DFT results

Task: estimate the DFT-PBE result for the (010) surface of Zr2TiNbN4 [C2/m] (6.3 Å film).
Answer: nearest-neighbor distance averaged over all atoms 2.068 Å, slab thickness d between the centres of the outermost atoms 4.658 Å and shortest interatomic distance d_min 1.958 Å

Q: What does DFT-PBEsol give for a (10-10)-oriented surface of CuO [P63mc] (8.0 Å film)?
A: The nearest-neighbor distance averaged over all atoms is 1.870 Å, the slab thickness d between the centres of the outermost atoms is 6.307 Å and the shortest interatomic distance d_min is 1.817 Å.